Computed values

r2SCAN gives Na5GeAs3 (P21/c) a B/G of 1.82, a longitudinal acoustic velocity of 3.94 km s⁻¹, a shear-wave speed cs of 2.22 km s⁻¹, an average sound velocity of 2.47 km s⁻¹, a Debye temperature of 258 K and a minimum phonon thermal conductivity of 0.57 W/(m·K). r2SCAN gives YAg2ScO4 (yttrium silver scandium oxide) (P-3m1, no. 164) a B/G of 3.75, a longitudinal acoustic velocity of 5.43 km s⁻¹, a shear-wave speed cs of 2.41 km s⁻¹, an average sound velocity of 2.72 km s⁻¹, a Debye temperature of 327 K and a minimum phonon thermal conductivity of 0.93 W/(m·K). r2SCAN predicts that GeNaO5Sb (C2/c, no. 15) has a B/G of 1.97, a longitudinal acoustic velocity of 5.92 km s⁻¹, a shear-wave speed cs of 3.26 km s⁻¹, an average sound velocity of 3.63 km s⁻¹, a Debye temperature of 468 K and a minimum phonon thermal conductivity of 1.3 W/(m·K). r²SCAN+rVV10 predicts that C14H8N2O6U (P-1, no. 2) has a B/G of 2.03, a longitudinal acoustic velocity of 4.02 km s⁻¹, a shear-wave speed cs of 2.19 km s⁻¹, an average sound velocity of 2.44 km s⁻¹, a Debye temperature of 329 K and a minimum phonon thermal conductivity of 0.96 W/(m·K). r2SCAN gives BHf2N (Cmcm, no. 63) (remark: metallic, and in good metals electrons carry most of the heat) a B/G of 1.56, a longitudinal acoustic velocity of 5.76 km s⁻¹, a shear-wave speed cs of 3.38 km s⁻¹, an average sound velocity of 3.75 km s⁻¹, a Debye temperature of 484 K and a minimum phonon thermal conductivity of 1.3 W/(m·K). r2SCAN predicts that the Mg-Mn-Cu compound MgMnCu4 (F-43m, no. 216) (remark: metallic, and in good metals electrons carry most of the heat) has a B/G of 2.32, a longitudinal acoustic velocity of 5.16 km s⁻¹, a shear-wave speed cs of 2.70 km s⁻¹, an average sound velocity of 3.02 km s⁻¹, a Debye temperature of 377 K and a minimum phonon thermal conductivity of 1.0 W/(m·K). r²SCAN+rVV10 gives NbWS4 (niobium tungsten sulfide) (Pm, no. 6) (remark: metallic, and in good metals electrons carry most of the heat) a B/G of 1.51, a longitudinal acoustic velocity of 4.24 km s⁻¹, a shear-wave speed cs of 2.51 km s⁻¹, an average sound velocity of 2.78 km s⁻¹, a Debye temperature of 312 K and a minimum phonon thermal conductivity of 0.73 W/(m·K). r²SCAN+U predicts that orthorhombic perovskite F3NaV has a B/G of 2.32, a longitudinal acoustic velocity of 5.65 km s⁻¹, a shear-wave speed cs of 2.96 km s⁻¹, an average sound velocity of 3.31 km s⁻¹, a Debye temperature of 428 K and a minimum phonon thermal conductivity of 1.2 W/(m·K).